DFT results

Compound  Symmetry  Method  Result
NdRhIn2  Cmcm  DFT-r2SCAN  calculated density 8.77 g cm⁻³; E_compound − E_competing phases -25 meV per atom; N(EF) 0.53 per eV per atom
ZnSn(BO3)2  R-3  DFT-r2SCAN  calculated density 5.20 g cm⁻³; E_compound − E_competing phases 12 meV per atom; cohesive energy Ec 5.61 eV per atom